DFT results

HSE06 + SOC predicts that holes in Ba3Zn6Si4TeO20 (C2/m) has a highest power factor over relaxation time (300 K) of 5.8 ×10¹⁰ W/(m K² s), a highest power factor over relaxation time (600 K) of 7.8 ×10¹⁰ W/(m K² s) and a highest power factor over relaxation time (900 K) of 8.6 ×10¹⁰ W/(m K² s).

HSE06 + SOC predicts that electrons in Cd2OS (Cm) has a highest power factor over relaxation time (300 K) of 1.6 ×10¹⁰ W/(m K² s), a highest power factor over relaxation time (600 K) of 4.3 ×10¹⁰ W/(m K² s) and a highest power factor over relaxation time (900 K) of 7.8 ×10¹⁰ W/(m K² s).

HSE06 + SOC gives holes in Ca4Bi2O (I4/mmm) a highest power factor over relaxation time (300 K) of 4.0 ×10¹⁰ W/(m K² s), a highest power factor over relaxation time (600 K) of 11 ×10¹⁰ W/(m K² s) and a highest power factor over relaxation time (900 K) of 19 ×10¹⁰ W/(m K² s).

r²SCAN + SOC predicts that holes in SrMgNiH4 (P213) has a highest power factor over relaxation time (300 K) of 25 ×10¹⁰ W/(m K² s), a highest power factor over relaxation time (600 K) of 29 ×10¹⁰ W/(m K² s) and a highest power factor over relaxation time (900 K) of 29 ×10¹⁰ W/(m K² s).